bare TiN(100), N atom (bonded to 2 C and Si, and to Ti of the surface) of intact adsorbed trimethyl(pyrrolidino)silane, coverage 0.86 per nm²; r2SCAN ΔSCF on r2SCAN+rVV10 geometries (remark: its lab check passed, but had no case like this); N 1s core-level shift excluding final-state screening, relative to the same line of the substrate 1.41 eV